At the r²SCAN level, VNa$_{5}$O$_{4}$F$_{2}$ [No. 4] shows an energy relative to competing phases of 37 meV atom⁻¹.
According to r²SCAN, Lu6VSb2 [P-62m] has an energy relative to competing phases of -8 meV atom⁻¹ and a DOS(E$_{F}$) of 0.42 per eV per atom.
At the r²SCAN level, MgPd2Ag [I4/mmm] shows an energy relative to competing phases of 0 meV atom⁻¹.
According to r²SCAN, ZnAgPd$_{2}$ [No. 123] has an energy relative to competing phases of -18 meV atom⁻¹.